First-principles data

Task: estimate the HISS result for Rb3WO3F3 in R3.
Answer: elastic constant C33 35.97 GPa, elastic constant C44 17.30 GPa, Poisson's ratio (Hill average) 0.317, longitudinal speed of sound in a polycrystal 3.277 km/s, transverse speed of sound in a polycrystal 1.698 km/s and elastic Debye temperature 211.3 K

Task: estimate the MN15 result for YSH in #187.
Answer: calculated smallest direct gap 4.744 eV